{"formula": "SnGe₅Si₂", "sg": "#160", "xc": "PET-MAD-S 1.6 (machine-learned potential)", "formation energy [eV/atom]": 0.05}
{"formula": "CdSnSe₂", "sg": "#123", "xc": "WC", "formation energy [eV/atom]": -0.51}
{"formula": "Ta₃AsP₂", "sg": "#187", "xc": "PBEsol", "formation energy [eV/atom]": -0.89}
{"formula": "RaPdCl₆", "sg": "#166", "xc": "r2SCAN", "formation energy [eV/atom]": -1.42}
{"formula": "Sb₂S₂Se", "sg": "#166", "xc": "r2SCAN+D3(BJ)", "formation energy [eV/atom]": -0.28}
{"formula": "HfPtPd₂", "sg": "#123", "xc": "HSE06", "remark": "doubtful: it includes the strain energy of another functional's geometry", "formation energy [eV/atom]": -1.14}
{"formula": "Mg₂ZrS₂O₂", "sg": "#8", "xc": "MACE-MPA-0 (machine-learned potential)", "formation energy [eV/atom]": -2.12}
{"formula": "FrRuF₆", "sg": "#148", "xc": "PBEsol", "formation energy [eV/atom]": -2.14}
{"formula": "Ti₂RhCuAl₂", "sg": "#187", "xc": "LDA", "remark": "doubtful: it includes the strain energy of another functional's geometry", "formation energy [eV/atom]": -0.54}
{"formula": "BaBiO₂Cl", "sg": "#63", "xc": "LDA", "formation energy [eV/atom]": -2.33}
{"formula": "NbZn2Si", "sg": "P4/mmm", "xc": "SevenNet-l3i5 (machine-learned potential)", "remark": "doubtful: it relaxed to a cell whose proportions differ from the given one's by over 8%", "formation energy [eV/atom]": -0.27}
{"formula": "LaPt₂Au", "sg": "#123", "xc": "vdW-DF3-opt1", "formation energy [eV/atom]": -0.76}